Computed values

gas-phase reaction between GeCl₄ and GeH₂ yielding the insertion product GeH₂ClGeCl₃ by ωB97X-D3(BJ) → Hirshfeld charge on the less positive Ge at the reaction site in the product 0.29 e, Hirshfeld charge on the more positive Ge at the reaction site in the product 0.32 e